BaSbAsO₆(112̄0) surface (P312, no. 149), 7.7 Å film | BEEF-vdW | ionization energy 7.14 eV
Ba₂SrS₃(101̄0) surface (P3̄m1, no. 164), 15.2 Å film | DFT-PBEsol | ionization energy 3.75 eV
BaSr₂O₃(100) surface (Immm, no. 71), 3.7 Å film | DFT-HSE06 | ionization energy 3.83 eV
In₅PAs₂Sb₂(100) surface (Imm2, no. 44), 6.6 Å film | DFT-PBEsol | ionization energy 4.84 eV
ordered AlP₀.₅As₀.₅(112̄0) surface (P6̄m2, no. 187), 9.1 Å film | DFT-r2SCAN | ionization energy 5.31 eV
Cs₂AuMnBr₆(100) surface (I4/mmm, no. 139), 15.4 Å film | DFT-HSE06 | ionization energy 6.96 eV
CdZn₄SeTe₄(100) surface (Imm2, no. 44), 8.6 Å film | DFT-r2SCAN | ionization energy 5.59 eV
TlAsS₂ (P1̄, no. 2), two-dimensional crystal, 2 layers | DFT (LDA) | ionization energy 5.06 eV
PdSnSe4, sheet | HISS | ionization energy 6.48 eV
MoSi₂O₆(001) surface (C2/c, no. 15), 4.9 Å film | DFT-HSE06 | ionization energy 5.38 eV
In4AlP4Sb (I-4m2), (100) surface, 8.4 Å film | MS0 | ionization energy 4.68 eV
NaPSe₃(100) surface (P1̄, no. 2), 5.9 Å film | PBEsol+D3(BJ) | ionization energy 5.45 eV
Y₂CF₂, slab model of the (112̄0) surface, about 7 Å thick (on the ordered crystal's own axes) | DFT-r2SCAN | ionization energy 3.05 eV
BaMnP₂S₈(112̄0) surface (P3̄, no. 147), 8.7 Å film | DFT-r2SCAN | ionization energy 5.93 eV
NaBeP (P4/nmm), (100) surface, 9.4 Å film | WC | ionization energy 3.67 eV
Pb4SnSe5 (Immm), (100) surface, 4.3 Å film | AM05 | ionization energy 4.56 eV
InAlSe₃, neutral Se vacancy (next to 1 Al) in a sheet, 45-atom cell | r2SCAN+rVV10 (remark: doubtful) | ionization energy 6.41 eV
GeI₂ (R3̄m, no. 166), two-dimensional crystal, 3 layers | DFT-HSE06 | ionization energy 6.20 eV
ordered PdSe₀.₅S₁.₅ (Pc, no. 7), two-dimensional crystal, 1 layer | r2SCAN+rVV10 | ionization energy 5.48 eV
half-Heusler VRuSb(110) surface, 12.7 Å film | HISS | ionization energy 4.78 eV
MgPb₃S₂Se₂(101̄0) surface (R3̄m, no. 166), 3.6 Å film | DFT (LDA) | ionization energy 4.74 eV
MgCd₂S₃(100) surface (Cmc2₁, no. 36), 12.2 Å film | WC | ionization energy 6.16 eV
BaYNO(100) surface (Pca2₁, no. 29), 10.7 Å film | DFT-r2SCAN | ionization energy 2.69 eV
2H delafossite YCuO₂(112̄0) surface, 3.5 Å film | DFT-PBEsol | ionization energy 4.80 eV
Cd2Zn3S2Se3 (R3m), (11-20) surface, 8.0 Å film | DFT-PBEsol | ionization energy 5.81 eV
AlAsSiS (P3m1, no. 156), two-dimensional crystal, 2 layers | DFT (LDA) (remark: doubtful) | ionization energy 5.91 eV
GaSF, two-dimensional crystal | HSE12s (remark: doubtful) | ionization energy 7.95 eV
Ti₂FePtSb₂(110) surface (I4̄2d, no. 122), 4.3 Å film | DFT-PBEsol | ionization energy 4.22 eV
SnZnSeTe (P6₃mc, no. 186), two-dimensional crystal, 2 layers | DFT-HSE06 (remark: doubtful) | ionization energy 6.37 eV
SrAgCrTe₃(010) surface (P2₁/m, no. 11), 8.4 Å film | r2SCAN+rVV10 | ionization energy 4.70 eV
chalcopyrite CdSiP₂(110) surface, 14.0 Å film | DFT-r2SCAN | ionization energy 5.68 eV
Ca₂AlGeAs(010) surface (P2₁/m, no. 11), 4.2 Å film | DFT-r2SCAN | ionization energy 3.44 eV